crystal  system  method  remark  result
the reaction Ni(tmeda)Cl2* → NiCl2* + tmeda* on Ni/Si-terminated NiSi(111) precovered with 2.6 H per nm²  1.54 nm² cell, tmeda: tetramethylethylenediamine  harmonic transition-state theory on rev-vdW-DF2  this method missed its lab check on clean surfaces' barriers; the path may rise further; any barrier to entering the layer is left out; only an estimate, as no saddle converged; may be too fast, as any rise to the separated fragments isn't counted  log10 of the reaction probability per collision from the gas (300 °C, if the layer doesn't block it) 0.0
loss of one F atom from adsorbed MoF₆ to the Mo(110) surface, leaving MoF₅* and F*, at an oxygen precoverage of 10.7 atoms per nm²  1.12 nm² cell  harmonic transition-state theory on rev-vdW-DF2  this method missed its lab check on clean surfaces' barriers; the layer has a lower arrangement that the search missed; the layer rearranges into a higher form than its reference, and a lower one may exist; any barrier to entering the layer is left out  log10 of the reaction probability per collision from the gas (300 °C, if the layer doesn't block it) 0.0
reaction Rh(EtCp)(chd)* → Rh(cyclo[CH2CHCHCHCHCH])(EtCp)* + H* on Rh(211) precovered with 1.1 (EtCp) per nm²  1.78 nm² cell, chd: 1,3-cyclohexadiene  harmonic transition-state theory on rev-vdW-DF2  this method missed its lab check on clean surfaces' barriers; may be too fast, as any rise to the separated fragments isn't counted  log10 of the reaction probability per collision from the gas (300 °C, if the layer doesn't block it) 0.0
reaction HI* → H* + I* on Ir(111) precovered with 1.9 hfac per nm²  1.61 nm² cell, hfac: hexafluoroacetylacetonate  harmonic transition-state theory on r2SCAN+rVV10//rev-vdW-DF2  the same calculation in rev-vdW-DF2 missed its lab check on clean surfaces' barriers; any barrier to entering the layer is left out; the saddle is mainly another motion than the bond's breaking  log10 of the reaction probability per collision from the gas (300 °C, if the layer doesn't block it) 0.0
reaction Cu(P(CH3)3)(acac)* → Cu(P(CH3)3)* + acac* on Al-terminated θ-CuAl2(001) precovered with 1.6 acac per nm²  1.83 nm² cell, acac: acetylacetonate  harmonic transition-state theory on r2SCAN+rVV10//rev-vdW-DF2  the same calculation in rev-vdW-DF2 missed its lab check on clean surfaces' barriers; the layer rearranges into a higher form than its reference, and a lower one may exist; any barrier to entering the layer is left out; only an estimate, as no saddle converged; may be too fast, as any rise to the separated fragments isn't counted  log10 of the reaction probability per collision from the gas (300 °C, if the layer doesn't block it) 0.0
scission of surface-bound RuCl₂(CO)₃ into surface-bound RuCl₂(CO)₂ and CO on Ru(0001) predosed with Al to 13.8 atoms/nm²  1.02 nm² cell  harmonic transition-state theory on optB88-vdW//rev-vdW-DF2  the same calculation in rev-vdW-DF2 missed its lab check on clean surfaces' barriers; the surface itself rearranges; only an estimate, as no saddle converged; may be too fast, as any rise to the separated fragments isn't counted  log10 of the reaction probability per collision from the gas (300 °C) 0.0
splitting of surface-bound NbBr₅ into adsorbed NbBr₄ and one bromine adatom on the silicon-terminated (101̄2) face of NbSi₂ precovered with 7.8 chlorine atoms per square nanometer  1.53 nm² cell  harmonic transition-state theory on RPBE//rev-vdW-DF2  the layer has a lower arrangement that the search missed; the surface itself rearranges; the layer rearranges into a higher form than its reference, and a lower one may exist; any barrier to entering the layer is left out; may be too fast, as any rise to the separated fragments isn't counted  log10 of the reaction probability per collision from the gas (300 °C, if the layer doesn't block it) -21.2
loss of one N(CH₃)₂ ligand from adsorbed Al(N(CH₃)₂)3 to give adsorbed Al(N(CH₃)₂)2 and adsorbed N(CH₃)₂ on Al/Ni-terminated NiAl(110) carrying 8.5 CO per nm²  1.64 nm² cell  harmonic transition-state theory on r2SCAN+rVV10//rev-vdW-DF2  the same calculation in rev-vdW-DF2 missed its lab check on clean surfaces' barriers; the surface itself rearranges; any barrier to entering the layer is left out; may be too fast, as any rise to the separated fragments isn't counted  log10 of the reaction probability per collision from the gas (300 °C, if the layer doesn't block it) -10.4
the reaction SiH3N(CH3)2* → SiH2N(CH3)2* + H* on Si-terminated IrSi(011) (axes b < a < c) precovered with 7.6 Cl per nm²  1.57 nm² cell  harmonic transition-state theory on optB88-vdW//rev-vdW-DF2  the same calculation in rev-vdW-DF2 missed its lab check on clean surfaces' barriers; the layer rearranges into a higher form than its reference, and a lower one may exist; any barrier to entering the layer is left out; may be too fast, as any rise to the separated fragments isn't counted  log10 of the reaction probability per collision from the gas (300 °C, if the layer doesn't block it) -7.3
MoSi₂(112) surface reaction SiH₃Cl* → SiH₃* + Cl* (tetragonal structure, Si-terminated slab, 8.1 at./nm² of preadsorbed Cl)  1.24 nm² cell  harmonic transition-state theory on rev-vdW-DF2  this method missed its lab check on clean surfaces' barriers; the layer has a lower arrangement that the search missed; the surface itself rearranges; may include a further rebuilding of the surface  log10 of the reaction probability per collision from the gas (300 °C, if the layer doesn't block it) -22.4
reaction Al(CH3)2Cl* → Al(CH3)2* + Cl* on Al-terminated RuAl(100) precovered with 2.5 Me-amd per nm²  1.61 nm² cell, Me-amd: N,N'-dimethylacetamidinate  harmonic transition-state theory on optB88-vdW//rev-vdW-DF2  the same calculation in rev-vdW-DF2 missed its lab check on clean surfaces' barriers; the saddle has no imaginary mode on a rigid slab; the layer rearranges into a higher form than its reference, and a lower one may exist; any barrier to entering the layer is left out; may be too fast, as any rise to the separated fragments isn't counted  log10 of the reaction probability per collision from the gas (300 °C, if the layer doesn't block it) 0.0
transfer of one chlorine atom from Si₂Cl₆* to the surface, leaving SiCl₂SiCl₃*, on CoSi(100) (Co/Si-terminated, 3.4 preadsorbed CO/nm²)  1.17 nm² cell  harmonic transition-state theory on rev-vdW-DF2  this method missed its lab check on clean surfaces' barriers; any barrier to entering the layer is left out; may be too fast, as any rise to the separated fragments isn't counted  log10 of the reaction probability per collision from the gas (300 °C, if the layer doesn't block it) 0.0
SiHCl₃(ads) → SiCl₃(ads) + H(ads) on Si-terminated Mo₃Si(110), PF₃-precovered at 3.7 nm⁻²  1.35 nm² cell  harmonic transition-state theory on r2SCAN+rVV10//rev-vdW-DF2  the same calculation in rev-vdW-DF2 missed its lab check on clean surfaces' barriers; any barrier to entering the layer is left out; may be too fast, as any rise to the separated fragments isn't counted  log10 of the reaction probability per collision from the gas (300 °C, if the layer doesn't block it) -3.1
SiH₄* dissociation to SiH₃* + H* on the Ru/Si termination of CsCl-type RuSi(110), O-precovered at 13.4 nm⁻²  0.97 nm² cell  harmonic transition-state theory on RPBE//rev-vdW-DF2  the layer has a lower arrangement that the search missed; the surface itself rearranges; counts from the reactant's rearranged layer; the top may be too high, as its layer is in a higher form than the reactant's; may include a further rebuilding of the surface; DFT didn't follow the whole path; an earlier saddle may be higher  log10 of the reaction probability per collision from the gas (300 °C, if the layer doesn't block it) -13.6
reaction Co(iPr-dad)2* → Co(CH3CH(CH3)NCHCNCH(CH3)CH3)(iPr-dad)* + H* on Si-terminated CoSi2(111) precovered with 16.1 Si per nm²  1.49 nm² cell, iPr-dad: 1,4-diisopropyl-1,4-diazabutadiene  harmonic transition-state theory on RPBE//rev-vdW-DF2  the barrier may be too high, as the path starts above the reactants' lowest state; may be too fast, as any rise to the separated fragments isn't counted  log10 of the reaction probability per collision from the gas (300 °C) -22.0
reaction Al(CH3)2Cl* → Al(CH3)2* + Cl* on Al-terminated γ-TiAl(110) precovered with 6.6 I per nm²  1.37 nm² cell  harmonic transition-state theory on rev-vdW-DF2  this method missed its lab check on clean surfaces' barriers; the surface itself rearranges; the layer rearranges into a higher form than its reference, and a lower one may exist; may include a further rebuilding of the surface; any barrier to entering the layer is left out; may be too fast, as any rise to the separated fragments isn't counted  log10 of the reaction probability per collision from the gas (300 °C, if the layer doesn't block it) -4.5